Computed values

At the r²SCAN+rVV10 level, a free-standing (011) slab of polar orthorhombic (Pca21) Hf0.5Zr0.5O2 with 8 cation layers (polar axis: c, ordering: alternate Hf and Zr planes, adsorbate loading per face: 5 H2O per 37 Å²) (remark: not checked against measurements) shows a polar displacement in the middle of the film as a fraction of the bulk value, along the bulk displacement direction of 66 %, a magnitude of the in-plane cation–anion polar displacement at the film center of 0.201 angstrom and a cation off-centering with respect to the anion sublattice in the middle of the film, toward the positive face of 0.071 angstrom.